First-principles data

Compound; System; Theory; Remark; Result
c-silicon; H_i-C_Si complex, charge 0, C3v symmetry, local vibrational mode: the 2nd highest of 4, a bend or wag of H across its bond to C, 2-fold degenerate; HSE06 at r²SCAN's lattice; -; harmonic wavenumber (64-site cell, one k-point) 952 cm-1
amorphous SiO2 with 4.1 OH/nm²; "band of the rock of CH3 bonded to Si (the highest in wavenumber of 3 such; 2 modes per cell) at the reacting site after the step O-H* + SiMe3Cl → O-SiMe2Cl* + CH4, supercell cross-section 1.5 nm²"; r²SCAN+rVV10; "such values missed their lab check in r2SCAN+rVV10; one small patch, and a learned potential made the glass; the product may have lower forms"; "harmonic wavenumber (intensity-weighted mean) 843 cm-1; harmonic wavenumber with D in place of H 721 cm-1"